Calculated properties

Crystal, Symmetry, Functional, Result
Cs2K4Fe2O5, C2/m, r2SCAN+U, electron band mass 0.56 m0
Ba₂PCl, R3̄m, r2SCAN+rVV10, in-plane electron effective mass m*_ab 0.49 m0; effective electron mass in the c direction 0.46 m0
SrNiBi₂, C2/m, r2SCAN+rVV10, main component V_zz of the EFG tensor at Sr -2.49 ×10²¹ V/m²; EFG asymmetry (Sr) 0.02; Sr quadrupolar coupling constant C_Q (absolute value) 18.3 MHz; position of the highest-frequency peak in the strontium NQR spectrum 3.06 MHz; main component V_zz of the EFG tensor at Ni 2.00 ×10²¹ V/m²; EFG asymmetry (Ni) 0.12
Hf₃VIr₁₂, P4/mmm, r²SCAN, 400–700 nm absorption cross section per volume of a sphere in water in the small-particle limit 10 μm²/μm³; 700–1350 nm absorption cross section per volume of a sphere in water in the small-particle limit 4.0 μm²/μm³